{"compound": "V8Ga2C3N3", "space_group": "P-3m1", "system": "B substituting for C (site 1 of 2), 11.1% B", "method": "r2SCAN meta-GGA", "density of electronic states g(E) within roughly 0.4 eV on either side of the Fermi level [states/eV per atom]": 0.610}
{"compound": "Cr2V (010) surface", "space_group": "Cmcm", "system": "6.1 Å film", "method": "r2SCAN meta-GGA", "calculated band gap E_g [eV]": 0.00}
{"compound": "CrB-type niobium monoboride", "system": "Zn dopant on a Nb site, 1 in 14", "method": "optB88-vdW", "density of electronic states g(E) within roughly 0.4 eV on either side of the Fermi level [states/eV per atom]": 0.284}
{"compound": "Zr3Te", "space_group": "P4/mmm", "system": "P substituting for Te, 1 in 8", "method": "PET-MAD-S 1.6 (machine-learned potential)", "ΔE_sub [eV]": -0.14}
{"compound": "V5GaGe2", "space_group": "I4/mcm", "system": "(101) surface, 10.6 Å film", "method": "r2SCAN meta-GGA", "density of electronic states g(E) within roughly 0.2 eV on either side of the Fermi level [states/eV per atom]": 0.750}
{"compound": "AgBaMg (100) surface", "space_group": "I4/mmm", "system": "4.7 Å film", "method": "HSE06 hybrid DFT", "work function Φ [eV]": 2.51}
{"compound": "ordered SnSSe0.75Te0.25", "space_group": "Pm", "system": "neutral interstitial Li atom, 24-atom cell", "method": "HSE06+D3(BJ)", "density of electronic states g(E) within roughly 0.4 eV on either side of the Fermi level [states/eV per atom]": 0.147}
{"compound": "NbO4V", "space_group": "Pmc21", "method": "LDA+U", "maximum local spin moment [μB]": 1.851}
{"compound": "F3FrMn", "space_group": "Pm-3m", "system": "neutral vacancy on the F sublattice, 30-atom cell, from the pure elements", "method": "DFT (PBEsol)", "formation energy E_f [eV]": 5.70}
{"compound": "RbIO3", "space_group": "Pmn21", "system": "(100) surface, 12.6 Å film", "method": "HISS+SOC", "ionization energy [eV]": 7.21}
{"compound": "Hf4Sc3Zr4 (110) surface", "space_group": "Immm", "system": "7.7 Å film", "method": "DFT (PBEsol)", "calculated band gap E_g [eV]": 0.00}
{"compound": "CsF6LaPb", "space_group": "P321", "method": "PET-MAD-S 1.6 (machine-learned potential)", "cell volume per atom [Å^3/atom]": 17.3}